Computed values

r2SCAN+rVV10 gives antipolar orthorhombic (Pbca) HfO2 with In on 3.12% of the cation sites and Ta on 3.12% of the cation sites (stress-free, one quasi-random Hf30InTaO64 cell) an effective coordination number of In of 6.8, a mean bond length of In of 2.203 Å, an effective coordination number of Hf of 6.8, a mean bond length of Hf of 2.133 Å, an effective coordination number of Ta of 6.7 and a mean bond length of Ta of 2.049 Å.